DFT results

* Pb2H7NS (No. 9): r2SCAN+rVV10 average Pb-site bond length (2 nearest neighbors) 1.951 Å